DFT results

Ba<sub>6</sub>SnNb<sub>4</sub>O<sub>18</sub> in R-3m, no. 166 by DFT-r2SCAN → stiffness coefficient c<sub>11</sub> 246 GPa, stiffness coefficient c<sub>12</sub> 83.1 GPa, stiffness coefficient c<sub>13</sub> 72.5 GPa, stiffness coefficient c<sub>33</sub> 202 GPa, stiffness coefficient c<sub>44</sub> 54.4 GPa, stiffness coefficient c<sub>14</sub> -16.3 GPa
Nb<sub>2</sub>VZn in P4/mmm, no. 123 by DFT-r2SCAN → nearest-neighbour Nb–V distance 2.72 angstrom, nearest-neighbour Nb–Zn distance 2.77 angstrom
Ti in Fmmm, no. 69 by DFT-r2SCAN → stiffness coefficient c<sub>44</sub> 7.1 GPa, stiffness coefficient c<sub>55</sub> 56.2 GPa, stiffness coefficient c<sub>66</sub> 51.6 GPa
CoSO4 in Cmcm by r2SCAN+U → largest spin magnetic moment in an atom-centered sphere 2.62 μB, stabilization energy of the best altermagnetic state over the best competing magnetic state -1.1 meV per magnetic atom; vs experiment: ordered moment = 3.3 μB (α, for Co, 4.2 K)
AcCuTeO6 in P312 by DFT-r2SCAN → ab-plane effective electron mass 6.5 m_0, effective electron mass in the c direction 8.7 m_0
Ba<sub>3</sub>Y<sub>2</sub>WO<sub>9</sub> in P-3m1, no. 164 by GW (G₀W₀@r2SCAN) → calculated direct band gap 4.50 eV, Z factor at the valence band edge 0.76, Z<sub>CBM</sub> 0.81, calculated band gap including spin-orbit coupling 4.35 eV, calculated minimum direct band gap with spin-orbit coupling 4.43 eV
Sc2MnIr5B2 in P4/mbm by DFT-r2SCAN → n(B 2p) per atom summed over filled states 2.6, DOS-weighted average of E − E<sub>F</sub> over occupied B 2p states -5.36 eV
YPd<sub>3</sub>Au<sub>4</sub> in I4/mmm, no. 139 by DFT-r2SCAN → Fermi-level density of states g(E<sub>F</sub>) in the presence of SOC 0.48 per eV per atom